Simulation summary

Crystal	Case	Method	Remark	Net spin moment (charge 0) [μB]
wurtzite GaN	pair made of a Li-for-Ga substitution and a Zn-for-Ga substitution	HSE	the host may rearrange around Li_Ga–Zn_Ga(0)	1